First-principles data

| compound | space group | theory | result | expt. |
|---|---|---|---|---|
| orthorhombic B4 In1 Zn1 | Pmmm, no. 47 | PBEsol | density ρ 6.166 g/cm^3; average distance from each atom to its closest neighbor 2.022 angstrom; a-axis length 3.124 angstrom; lattice parameter b 3.568 angstrom; unit-cell parameter c 5.399 angstrom; average of the 12 shortest interatomic distances from the In site 2.552 angstrom | - |
| tetragonal BaTiO3 | P4mm, no. 99 | PBE | density ρ 5.735 g/cm^3; average distance from each atom to its closest neighbor 2.093 angstrom; a-axis length 3.996 angstrom; unit-cell parameter c 4.228 angstrom; average of the 4 shortest interatomic distances from the Ba site 2.819 angstrom | density = 5.9 g/cm³, a = 4.01 Å |
| trigonal Co2 Cu1 Ni1 | P3m1, no. 156 | PBEsol | density ρ 9.402 g/cm^3; average distance from each atom to its closest neighbor 2.422 angstrom; a-axis length 2.464 angstrom; unit-cell parameter c 8.063 angstrom; average of the 12 shortest interatomic distances from the Cu site 2.492 angstrom | - |
| trigonal Se6 Ti1 Zr2 | P-3m1, no. 164 | PBE | density ρ 5.992 g/cm^3; average distance from each atom to its closest neighbor 2.656 angstrom; a-axis length 4.962 angstrom; unit-cell parameter c 9.149 angstrom; average first-shell bond length around the Se site 3.069 angstrom | - |